Simulation summary

* hexagonal Ti₆PtSn₂ (#189): optB86b-vdW DOS near E_F (about ±0.2 eV) 0.974 states/eV per atom
* tetragonal Hf₂TaNbGe₂ (#115): revTPSS DOS near E_F (about ±0.2 eV) 0.361 states/eV per atom
* Mg3Ir2RhSn3 (P-62m): LDA DOS near E_F (about ±0.2 eV) 0.460 states/eV per atom
* orthorhombic CaLaIn₄ (#44), uniaxially strained by -2% along [100]: HSE DOS near E_F (about ±0.2 eV) 0.429 states/eV per atom, strain energy 2.348 meV atom⁻¹, σ (uniaxial, tension positive) -1.423 GPa
* tetragonal PtNiAl₂ (#119): GGA-PBEsol DOS near E_F (about ±0.2 eV) 0.242 states/eV per atom, mean Fermi velocity ⟨v_F⟩ 7.631 10⁵ m/s, isotropic shear modulus μ (Hill approximation) 52.88 GPa, Young's modulus (Voigt–Reuss–Hill average) 144.9 GPa, C11 238.9 GPa, C12 218.4 GPa
* tetragonal CdSnSe₂ (#123), cell parameters taken from CdPbSe₂: MS2 DOS near E_F (about ±0.2 eV) 0.179 states/eV per atom, mean Fermi velocity ⟨v_F⟩ 7.218 10⁵ m/s
* cubic Si₄C₃Ge (#215): MS1 DOS near E_F (about ±0.2 eV) 0.112 states/eV per atom
* ZrNi2Cu3 (P6/mmm), on the lattice of ZrNi2Zn3: r2SCAN+rVV10 DOS near E_F (about ±0.2 eV) 0.572 states/eV per atom, maximum local spin moment 0.000 Bohr magnetons
* trigonal LiCaZnF₆ (#149), cell parameters taken from LiSrZnF₆: mBEEF (remark: doubtful: a missing or small moment may come from starting with too little spin, or none) DOS near E_F (about ±0.2 eV) 1.115 states/eV per atom
* WPd3 (P63/mmc): HSE DOS near E_F (about ±0.2 eV) 0.559 states/eV per atom, isotropic shear modulus μ (Hill approximation) 91.34 GPa, Young's modulus (Voigt–Reuss–Hill average) 243.6 GPa, C11 383.2 GPa, C12 203.6 GPa, C13 147.6 GPa
* orthorhombic MoPt₂ (#71), under biaxial strain of +1.6% in the (100) plane: vdW-DF-cx DOS near E_F (about ±0.2 eV) 0.644 states/eV per atom, mean Fermi velocity ⟨v_F⟩ 5.091 10⁵ m/s, strain energy 14.13 meV atom⁻¹, average in-plane stress (tensile positive) 8.914 GPa
* AuAg2Zn (I4/mmm), on the lattice of AuCu2Zn: HSEsol DOS near E_F (about ±0.2 eV) 0.209 states/eV per atom, mean Fermi velocity ⟨v_F⟩ 15.53 10⁵ m/s
* hexagonal Ti₃Ga (#194), cell parameters taken from Ti₃Sn: PBEsol+SOC DOS near E_F (about ±0.2 eV) 1.036 states/eV per atom
* trigonal Ga₃AsSb₂ (#164): HSE DOS near E_F (about ±0.2 eV) 0.385 states/eV per atom
* orthorhombic HfVB₂ (#38): GGA-PBEsol DOS near E_F (about ±0.2 eV) 0.423 states/eV per atom, mean Fermi velocity ⟨v_F⟩ 3.965 10⁵ m/s, isotropic shear modulus μ (Hill approximation) 182.5 GPa, Young's modulus (Voigt–Reuss–Hill average) 433.4 GPa, orientationally averaged unscreened plasma frequency 4.231 eV, direction-averaged ρλ 11.82 10⁻¹⁶ Ω m²
* tetragonal NbPd₂Pt (#123): HSE DOS near E_F (about ±0.2 eV) 0.998 states/eV per atom, mean Fermi velocity ⟨v_F⟩ 2.968 10⁵ m/s, isotropic shear modulus μ (Hill approximation) 73.59 GPa, Young's modulus (Voigt–Reuss–Hill average) 199.6 GPa, C11 330.5 GPa, C12 207.4 GPa
* Cu3Au-type PtNi₃, under biaxial strain of -1% in the (110) plane: LDA DOS near E_F (about ±0.2 eV) 1.781 states/eV per atom, mean Fermi velocity ⟨v_F⟩ 2.376 10⁵ m/s, electron spin polarization in an energy window around E_F -43.09 %, maximum local spin moment 0.512 Bohr magnetons
* V2IrCu (P4/mmm): HSE DOS near E_F (about ±0.2 eV) 0.830 states/eV per atom, mean Fermi velocity ⟨v_F⟩ 4.065 10⁵ m/s
* cubic AgCo₄Sn (#216): r²SCAN DOS near E_F (about ±0.2 eV) 0.987 states/eV per atom, electron spin polarization in an energy window around E_F -58.43 %, maximum local spin moment 1.993 Bohr magnetons
* rhombohedral ZrTe₂ (zirconium ditelluride) (#166), biaxially strained by +1% in the (0001) plane, cell otherwise fixed: HSE06+D3(BJ) DOS near E_F (about ±0.2 eV) 0.185 states/eV per atom, mean Fermi velocity ⟨v_F⟩ 5.458 10⁵ m/s, strain energy 1.583 meV atom⁻¹, average in-plane stress (tensile positive) 0.974 GPa
* trigonal Co₂AlSi₂ (#164): rSCAN DOS near E_F (about ±0.2 eV) 0.284 states/eV per atom
* Ti4CdAg (P4/mmm): AM05 DOS near E_F (about ±0.2 eV) 0.771 states/eV per atom
* Ca4Au (Pm-3m): HISS DOS near E_F (about ±0.2 eV) 0.873 states/eV per atom
* orthorhombic Ca₆PtAg (#38): LDA DOS near E_F (about ±0.2 eV) 0.786 states/eV per atom